Computed values

We ran HSE06 on the K_{i} defect in gallium-oxygen glass (40 at.% Ga and 60 at.% O) (remark: this method failed its lab check; a learned potential made the glass; only 2 of 6 sites gave a value) and found that its standard deviation over sites of the transition level above valence band (+1/0) is 0.14 eV.